First-principles data

Task: estimate the r²SCAN+U result for ahlfeldite (NiSeO3·2H2O) (temp. 300 K).
Answer: upper cut-off frequency enclosing 50% of the integrated spectral thermal conductivity κ(ω) 56 cm^-1 and upper cut-off frequency enclosing 90% of the integrated spectral thermal conductivity κ(ω) 119 cm^-1

Q: What does r²SCAN give for Pt2Nb in Immm (temp. 600 K)?
A: The upper cut-off frequency enclosing 50% of the integrated spectral thermal conductivity κ(ω) is 81 cm^-1 and the upper cut-off frequency enclosing 90% of the integrated spectral thermal conductivity κ(ω) is 185 cm^-1.

Q: What does r²SCAN+rVV10 give for AgBi5Te8 in F-43m (at 300 K)?
A: The upper cut-off frequency enclosing 50% of the integrated spectral thermal conductivity κ(ω) is 15 cm^-1 and the upper cut-off frequency enclosing 90% of the integrated spectral thermal conductivity κ(ω) is 63 cm^-1.

Task: estimate the r²SCAN+U result for Sc2CoO4 in Fd-3m (temp. 600 K).
Answer: upper cut-off frequency enclosing 50% of the integrated spectral thermal conductivity κ(ω) 73 cm^-1 and upper cut-off frequency enclosing 90% of the integrated spectral thermal conductivity κ(ω) 215 cm^-1

Q: What does r²SCAN+rVV10 give for InTeO3Cl in P2_1/c (temp. 600 K)?
A: The upper cut-off frequency enclosing 50% of the integrated spectral thermal conductivity κ(ω) is 39 cm^-1 and the upper cut-off frequency enclosing 90% of the integrated spectral thermal conductivity κ(ω) is 144 cm^-1.

Q: What does r²SCAN give for Al2CaGe2O8 in P-3 (temp. 300 K)?
A: The upper cut-off frequency enclosing 50% of the integrated spectral thermal conductivity κ(ω) is 65 cm^-1 and the upper cut-off frequency enclosing 90% of the integrated spectral thermal conductivity κ(ω) is 185 cm^-1.

Q: What does r²SCAN+rVV10 give for DyNaSe2 in R-3m (temp. 600 K)?
A: The upper cut-off frequency enclosing 50% of the integrated spectral thermal conductivity κ(ω) is 65 cm^-1 and the upper cut-off frequency enclosing 90% of the integrated spectral thermal conductivity κ(ω) is 134 cm^-1.

Task: estimate the r²SCAN result for fergusonite NbErO4 (temp. 600 K).
Answer: upper cut-off frequency enclosing 50% of the integrated spectral thermal conductivity κ(ω) 71 cm^-1 and upper cut-off frequency enclosing 90% of the integrated spectral thermal conductivity κ(ω) 385 cm^-1

Task: estimate the r²SCAN result for AlCo4CuSe8 in F-43m (temp. 600 K).
Answer: upper cut-off frequency enclosing 50% of the integrated spectral thermal conductivity κ(ω) 49 cm^-1 and upper cut-off frequency enclosing 90% of the integrated spectral thermal conductivity κ(ω) 94 cm^-1

Q: What does r²SCAN+rVV10 give for AlLaTe3 in C2/m (temp. 300 K)?
A: The upper cut-off frequency enclosing 50% of the integrated spectral thermal conductivity κ(ω) is 31 cm^-1 and the upper cut-off frequency enclosing 90% of the integrated spectral thermal conductivity κ(ω) is 92 cm^-1.

Q: What does r²SCAN give for ZnV2O6 in Pbcn (at 600 K)?
A: The upper cut-off frequency enclosing 50% of the integrated spectral thermal conductivity κ(ω) is 75 cm^-1 and the upper cut-off frequency enclosing 90% of the integrated spectral thermal conductivity κ(ω) is 389 cm^-1.

Q: What does r²SCAN+rVV10 give for RhTe6Br3 in R-3c (temp. 300 K)?
A: The upper cut-off frequency enclosing 50% of the integrated spectral thermal conductivity κ(ω) is 25 cm^-1 and the upper cut-off frequency enclosing 90% of the integrated spectral thermal conductivity κ(ω) is 96 cm^-1.

Task: estimate the r²SCAN result for cubic AlLiK2F6 (temp. 300 K).
Answer: upper cut-off frequency enclosing 50% of the integrated spectral thermal conductivity κ(ω) 77 cm^-1 and upper cut-off frequency enclosing 90% of the integrated spectral thermal conductivity κ(ω) 226 cm^-1

Task: estimate the r²SCAN result for Ti2CaO5 in Pmmn (temp. 300 K).
Answer: upper cut-off frequency enclosing 50% of the integrated spectral thermal conductivity κ(ω) 104 cm^-1 and upper cut-off frequency enclosing 90% of the integrated spectral thermal conductivity κ(ω) 400 cm^-1

Task: estimate the r²SCAN result for half-Heusler AlLiGe (temp. 600 K).
Answer: upper cut-off frequency enclosing 50% of the integrated spectral thermal conductivity κ(ω) 68 cm^-1 and upper cut-off frequency enclosing 90% of the integrated spectral thermal conductivity κ(ω) 152 cm^-1

Q: What does r²SCAN give for ordered Ga1.5Al0.5O3 in R-3 (temp. 300 K)?
A: The upper cut-off frequency enclosing 50% of the integrated spectral thermal conductivity κ(ω) is 94 cm^-1 and the upper cut-off frequency enclosing 90% of the integrated spectral thermal conductivity κ(ω) is 182 cm^-1.